{"compound": "WMoS2Se2", "space_group": "C2/m", "system": "sheet, 3 layers", "method": "HSE06+D3", "average distance from each atom to its closest neighbor [Å]": 2.427, "vertical distance between the top and bottom atoms [Å]": 16.36, "mean interlayer distance [Å]": 6.574}
{"compound": "Cl6NaRb2Rh", "space_group": "P-3m1, No. 164", "system": "(10-10) surface plane, thickness t = 18.0 Å", "method": "HSE06", "average distance from each atom to its closest neighbor [Å]": 2.589, "vertical distance between the film's topmost and bottommost nuclei [Å]": 16.24, "minimum interatomic distance [Å]": 2.352}
{"compound": "Au4Ca5Pd", "system": "(110) slab, thickness ≈ 8 Å, Ag substituted for the outermost Au", "method": "PBEsol", "average distance from each atom to its closest neighbor [Å]": 3.008, "vertical distance between the top and bottom atoms [Å]": 5.073, "distance from a substituted site to the nearest host atom in the film [Å]": 2.991}
{"compound": "Mo", "space_group": "Pm-3n", "system": "(001) surface, 8.1 Å film", "method": "r2SCAN", "average distance from each atom to its closest neighbor [Å]": 2.490, "vertical distance between the film's topmost and bottommost nuclei [Å]": 7.165, "minimum interatomic distance [Å]": 2.310}